Computed values

Compound & Symmetry & System & Functional & Remark & Energy of substitution [eV] \\
\hline
Si$_{7}$C & P$\bar{4}$3m & Li-on-Si substitution (Li$_{Si}$) (next to 1 C), sublattice concentration 1/28 & DFT (PBE) & - & 0.7 \\
HfSn$_{2}$S$_{5}$Se & P3m1 & Cl-on-Se substitution (Cl$_{Se}$), sublattice concentration 1/4 & DFT (PBE) & doubtful: it includes the strain energy of another functional's geometry & -0.7 \\